First-principles data

## CoSi15N32 (space group R-3), (3-2-12) surface
r²SCAN results
E<sub>surf</sub>: 3.21 J m-2

## rhodium(III) oxide (0001) surface (space group R-3c, rhombohedral)
r²SCAN results
E<sub>surf</sub>: 1.60 J m-2